Computed values

When the F-for-O substitution in amorphous Ga-Zn oxide with 1 Ga to every 1 Zn is calculated with DD-PBE0 (remark: a learned potential made the glass; not checked against measurements), the site-to-site spread (1σ) in the reaction energy of filling V_O from ½F$_2$ (empty q = 0, filled q = +1, E$_F$ at the CBM) is 0.38 eV and the site-to-site spread (1σ) in the reaction energy of filling V_O from ½F$_2$ (empty q = +2, filled q = +1, E$_F$ at the CBM) is 0.53 eV.